Computed values

Calculations on Hf₄Rh₁₂P (Im3̄m) with r2SCAN yield an imaginary part of the interband dielectric function at 3 eV of 25 and an imaginary part of the interband dielectric function at 5 eV of 9.2. Calculations on Ba₃GaS₄Br (Pnma) with r2SCAN+rVV10 yield a per-atom electron population of the occupied Ba(5p) states of 6.0, a band center ε_5p − E_VBM of occupied Ba states of -12.02 eV, a per-atom electron population of the occupied Ga(4s) states of 0.9, a band center ε_4s − E_VBM of occupied Ga states of -7.58 eV, a per-atom electron population of the occupied Ga(4p) states of 1.9 and a per-atom electron population of the occupied S(3p) states of 5.2. With r2SCAN, we obtain for Fe5Co2 (P-1) a magnetization of 2.48 T and an electron spin polarisation at εF of -31 %. Calculations on Al(SO4)F (C2/c) with r2SCAN yield a hole effective mass at 7 degrees from the direction perpendicular to the bc plane of 2.4 m0, an effective mass of holes in the b direction of 3.3 m0 and a valence-band hole effective mass at an angle of 7° to c of 11 m0.